DFT results

O in place of one Si atom in the top plane of the Si-terminated MnP-type RhSi(011) surface, shortest axis b, longest axis c, oxygen relaxes out of the lattice site / BEEF-vdW on rescaled rev-vdW-DF2 geometries (remark: the same calculation in rev-vdW-DF2 missed its lab check on pure metals) / substitution energy of O for Si (O referenced to gas-phase H2O minus H2, Si to solid Si): 2.11 eV / energy change on moving the impurity to this site from an equivalent site 4.2 Å below the surface: -1.61 eV
ferroelectric orthorhombic hafnia, defect pair of a H interstitial defect and a vacant Hf site, charge state -3, C1 symmetry / RPBE at r2SCAN's lattice / H-O bond distance at the defect site: 0.972 Å / H...O separation between the hydrogen of the defect and the closest acceptor it points towards: 2.335 Å
α-PbO2-type TiO2, vanishing stress tensor / HSE06 on r2SCAN+rVV10 geometries (remark: the same calculation in r2SCAN+rVV10 missed its lab check; these methods wrongly put other TiO2 phases below rutile; the α-PbO2-type cell's phonons weren't tested) / E_rel (rutile reference): -6.2 meV per formula unit
magnesium oxide (space group Fm-3m), Mg-site Sn, charge state +2, free-carrier scattering neglected, defect concentration 1 × 10²⁰ cm⁻³ / r2SCAN + T-matrix and Boltzmann transport (remark: this method missed its lab check on dopants that give free carriers; the defect's scattering is probably a little low) / ⟨τph-def⁻¹⟩ at 2 THz: 1.5 ns⁻¹ / ⟨τph-def⁻¹⟩ at 3 THz: 11 ns⁻¹ / ⟨τph-def⁻¹⟩ at 4 THz: 71 ns⁻¹ / ⟨τph-def⁻¹⟩ at 6 THz: 180 ns⁻¹ / ⟨τph-def⁻¹⟩ at 8 THz: 89 ns⁻¹ / ⟨τph-def⁻¹⟩ at 12 THz: 190 ns⁻¹
intermediate in the aqueous cleavage of the Si-Si bond of Si(SiH3)3-SiH3 (a cluster model of silicon) by OH⁻, 3 further explicit waters, etchant at 1 mol/L, direct path with no adduct; at this point: with the bond broken and a new group on the center / ωB97M-V/SMD//B3LYP-D4 / Si(central)–Si(leaving) Wiberg index: 0.37 / IAO partial charge of the central Si: 0.39 e / IAO atomic charge on the departing Si atom: -0.08 e / new-bond Si–O Wiberg index: 0.53
m-ZrO2(-111) hydroxylated with 4.5 bridging OH nm⁻², reaction O-[C4H12NSi]* + Zr(NMe2)4 → O-Zr(NMe2)3* + [C4H12NSi]NMe2* (Zr(NMe2)4 = tetrakis(dimethylamido)zirconium) at a full inhibitor layer of bis(dimethylamino)dimethylsilane (bound by SiMe2(NMe2)2 + H* → SiC4H12N* + C2H7N; 2.3 per nm²), less one molecule per cell,, surface cell area 1.33 nm² / r2SCAN+rVV10 (remark: not checked against measurements; an unconfirmed saddle) / energy of the transition state with respect to the separated reactants: 1.90 eV / activation barrier from the adsorbed state: 3.98 eV
one Ir atom on free-standing pristine monolayer 1H-MoTe2, at its deepest site / r2SCAN+rVV10 / out-of-plane distance from the center plane of the sheet: 0.00 Å / atoms-in-molecules (AIM) charge on Ir: -0.58 e / site-projected moment of Ir (Hirshfeld scheme): 0.06 μ_B / total magnetisation: 1 μ_B / shortest Ir–Mo interatomic distance: 2.48 Å / shortest Ir–Te interatomic distance: 2.59 Å
titanium-doped HfO2 in the polar Pca2_1 phase, Ti on 25% of cation sites, zero external stress, single Hf24Ti8O64 SQS cell, concerted ferroelectric switching via tetragonal geometry / GGA-PBEsol (remark: not checked against measurements; the tetragonal structure is no minimum here, so the path may pass by others) / polarisation switching barrier: 50.2 meV per formula unit / energy difference between the reversed and initial states at fixed dopant positions: -7.1 meV per formula unit / spontaneous polarisation along c, taken as half the switched charge: 54.5 μC/cm2
gaseous InCl2(NMe2), name: dichloro(dimethylamido)indium / ωB97M-V without VV10//ωB97X-D3(BJ) / permanent dipole moment: 2.77 D
one Mo atom on a substrate-free GaS single layer with an isolated S vacancy in the uppermost S plane, transition state for permeation through the layer / r2SCAN+rVV10 / vertical displacement from the sheet midplane, upward positive: -3.58 Å / atoms-in-molecules (AIM) charge on Mo: 0.95 e / site-projected moment of Mo (Hirshfeld scheme): 3.60 μ_B / total magnetisation: 4 μ_B / shortest Mo–S interatomic distance: 2.33 Å / shortest Mo–Ga interatomic distance: 2.89 Å
hcp-Ru STGB (11-23)[1-100] with Zn solute, substitutional at a Ru site 1.7 Å from the GB plane, one solute per 0.83 nm² / r²SCAN (remark: this method missed its lab check) / ΔE_seg (bulk Ru substitutional reference, negative = exothermic segregation): -0.54 eV
TS1 for Si–N bond cleavage in Si(OH)3–NH2 (silicon nitride cluster model) by H2F3⁻ in water, 3 further explicit waters, etchant at 1 mol/L, associative path; at this point: Si-F forms and H transfer / B3LYP-D4/C-PCM / d(Si–N) for the bond to the leaving group: 1.863 Å / imaginary frequency (absolute value): 85 1/cm / Si-F distance (forming bond): 2.492 Å / forming bond–leaving group bond angle: 179 degrees
cadmium sulphide (space group P6_3mc), (0001) intrinsic stacking fault with ...ABABCACA... stacking, εxx = εyy = −2%, with x and y in the plane / HSE06 on r2SCAN geometries (remark: not checked against measurements) / fault energy per unit area: 8.2 mJ/m²
additional H2O unit in noncrystalline InGaZnO4 (present as the molecule or as two hydroxyl species), Fermi level at the conduction band minimum, against water vapour / HSE06 (relaxed in HSE06) (remark: a learned potential made the glass; not checked against measurements, and a related check on crystals missed; without dispersion) / standard deviation over sites beside voids of the formation energy (charge 0, as two hydroxyls): 0.31 eV / standard deviation over sites beside voids of the formation energy (charge 0, as a whole molecule): 0.22 eV
free pair of neutral magnesium and lead atoms, lowest electronic state found, classical scattering, repulsive part of the potential, vs. center-of-mass energy / scalar-relativistic r2SCAN (remark: not checked against measurements) / MTCS at 100 eV: 4.13 Å² / MTCS at 300 eV: 2.51 Å² / MTCS at 1000 eV: 1.28 Å² / MTCS at 3000 eV: 0.637 Å²
the reaction Mo(CH2CHCH2)Cp(CO)2* → Mo(CH2CHCH2)(CO)2* + (Cp)* on Mo(321) / RPBE//rev-vdW-DF2 (remark: this method puts whole depositions too far uphill) / reaction energy with each species adsorbed separately: -2.06 eV
bond-switch-generated a-SiO2 of normal density, one Ar atom, lowest-energy site in one cell, centered 3.12 Å from the nearest atom of the pristine glass, shortest contact Ar–O 3.16 Å / r2SCAN+rVV10 (remark: not checked against measurements; the glass is a bond-switching model) / incorporation energy E_inc (free-gas reference, negative means bound): -0.26 eV / solution-energy zero-point correction ΔE_ZPE: 0.01 eV
gaseous bis(benzene)molybdenum (Mo(C6H6)2), C atom (bonded to H, 2 C and Mo; one of 12 alike), free molecule / HSE06 ΔSCF on r2SCAN+rVV10 geometries (remark: its lab check passed, but lacked some of these elements) / C 1s binding energy (referenced to the vacuum level, calibrated to one measured line): 290.00 eV / XPS chemical shift of C 1s vs. C bonded to 4 H in CH4(g): -0.84 eV
amorphous In-Zn oxide (In:Zn = 1:5), Zn atom (bonded to 4 O at 1.93 to 2.04 Å), defect-free, quenched sample 2 / LAK on r2SCAN geometries (remark: such values missed their lab check; a learned potential made the glass) / zinc-67 quadrupolar coupling C_Q: -15.9 MHz
nickel monoaluminide (space group Pm-3m), free-standing (111) nanofilm (thickness 0.74 nm), 9 atomic layers thick, Al-terminated top and bottom, top side covered with 7.1 ordered Cl adatoms per nm² / r²SCAN / adsorption height of Cl relative to the highest film atom: 2.08 Å / shortest Cl–Al adsorbate–substrate distance: 2.08 Å
non-crystalline In2O3, O atom (neighbours In at 2.15 Å (which has 6 O), In at 2.15 Å (5 O), In at 2.22 Å (6 O), In at 2.60 Å (5 O)), no defects, quench #1, broadening = 1 eV, energy calibrated to expt. ZnO peak / r2SCAN with half a core hole (remark: such values missed their lab check; a learned potential made the glass) / leading-edge position of the O K-edge XAS at σ_abs = 0.25 Mb: 531.08 eV / absorption-weighted mean photon energy ⟨E⟩ at the O K edge from 528 to 548 eV: 537.91 eV / energy of the 1st of 3 peaks in the oxygen K-edge X-ray absorption spectrum: 533.1 eV / O K-edge absorption peak energy (2nd of 3 peaks): 537.4 eV / oxygen K-edge NEXAFS peak position (3rd peak out of 3): 539.3 eV
amorphous mixed oxide of indium, gallium and zinc in the atomic proportions 3:1:1, In atom (with a share of the trapped electrons; neighbours O at 2.10, 2.25, 2.28 and 2.29 Å; nearest metal In at 2.78 Å; 4.9 Å from the defect) at interstitial H (charge -1; as a hydroxyl; nearest metals Zn at 2.5 Å, Ga at 2.5 Å, Zn at 2.5 Å, In at 2.6 Å and In at 2.8 Å) / HSE06 ΔSCF on r2SCAN geometries (remark: not checked against measurements; a learned potential made the glass; it may ionize in a larger cell; metals trap two of the electrons, and in HSE06 such forms are almost never as stable as charge +1; includes a lasting rearrangement of the glass; without the cell's charged background, about 0.2 eV higher per unit of positive charge) / In 3d core-level binding energy shift relative to the In average in the defect-free film: -0.29 eV
non-crystalline SiOₓ of composition x = 1.75 (Si40O70 cell), reaction Si-O + NH3 → Si-NH2 + H-O of one molecule with one Si-O bond, one typical 1.63 Å bond, attacked Si coordination: 3 O + 1 Si, leaving O coordination: 2 Si, angle at leaving O: 144° / r2SCAN+rVV10 (remark: barely checked against measurements; the glass is a bond-switching model; probably about 0.2 eV too low, to judge by coupled cluster on molecules) / saddle-point energy (isolated molecule + pristine glass taken as zero): 2.06 eV / E_act with respect to the molecule's most favorable state next to the bond: 2.62 eV
bare W(100), recoil ejection of W from the surface, kick along the outward normal to the W atom, which has 9 W-W bonds to the surface and is outermost, 0.80 nm² cell at 0 K, one trajectory after a recoil of 8.911 eV / r2SCAN molecular dynamics / W rise (t = 17.16 fs): 0.51 Å / W rise (t = 37.05 fs): 1.05 Å / W rise (t = 60.09 fs): 1.58 Å / W rise (t = 82.45 fs): 2.02 Å / W rise (t = 114.15 fs): 2.55 Å / W rise (t = 150.06 fs): 3.05 Å
bare (111)-oriented copper surface, O atom (in C5O5W; bonded to C; one of 5 alike) of reacted W(CO)6 (split into C5O5W (on Cu) and CO (on Cu)), coverage = 1.14/nm2 / r2SCAN+rVV10 (remark: other products may be lower) / bond distance R(O–C): 1.15 Å / vertical position with respect to the top non-H surface atom prior to adsorption: 5.5 Å
gas-phase ion-pair formation e⁻ + P(vinyl) → P⁻ + C2H3⁺ + e⁻ / CCSD(T)//ωB97X-D3(BJ) (remark: not checked against measurements) / thermochemical threshold at 0 K: 11.48 eV
the aqueous cleavage of the Si-Si bond of SiH2(SiH3)-SiH3 (a cluster model of silicon) by HF with acetic acid, 3 further explicit waters, etchant at 1 mol/L, its parts already together, associative path / ωB97M-V/C-PCM//B3LYP-D4 (remark: this method missed its lab check; the change with temperature is unreliable) / log10 of the Eyring rate constant per bond (s⁻¹) at 80 °C and 1 M preassociated etchant: -5.2
H-passivated Si(001)-(2×1) with −1.5% biaxial in-plane strain, reaction H* + H* → H2(g) (recombinative desorption) with one atom from each of two neighbouring top atoms that aren't dimerised (SiH-H and SiH-H), 2.29 nm² supercell / transition-state theory on RPBE//r2SCAN+rVV10 (remark: r2SCAN+rVV10 missed its lab check on barriers; a lower path may exist) / log10[k(400 °C)/s⁻¹]: -5.0 / log10[k(600 °C)/s⁻¹]: -0.7 / log10[k(800 °C)/s⁻¹]: 2.0 / log10[k(1000 °C)/s⁻¹]: 3.8
3C-silicon carbide, Si-site Ti, zero net charge / GGA-PBEsol (remark: from a small supercell, whose images affect the defect strongly) / shortest Ti–C distance around Ti (×4): 1.99 Å / radial force constant kr between Ti and each of its 4 nearest C neighbours: 12.0 eV/Å²
tetragonal (P42/nmc) HfO2 with Ti on 9.38% of the cation sites, stress-free, one quasi-random Hf29Ti3O64 cell / HSE (remark: not checked against measurements; the tetragonal cell is distorted, and is tetragonal only on average; the cell is held, and may deform if free) / mean optical dielectric constant: 4.51
wurtzite-type GaN with indium substituted on 50% of the cation sites, fully relaxed, single Ga24In24N48 SQS, single domain / HSE (remark: the same calculation in r2SCAN+rVV10 missed its lab check) / piezoelectric tensor component d33: 4.9 pm/V / piezoelectric tensor component d31: -2.4 pm/V / piezoelectric tensor component d15: -4.7 pm/V / d33,f (clamped film, along c): 3.34 pm/V
MnP-type NiSi with Sn substituted on Si sites at the (110) twin boundary, optimal segregation site, A = 0.68 nm² per solute atom / r²SCAN / closest Sn-Ni separation at the solute atom: 2.44 Å / closest Sn-Si separation at the solute atom: 2.75 Å / Sn solute charge from Bader analysis: 0.56 e / tin solute atomic volume from Voronoi analysis: 14.3 Å3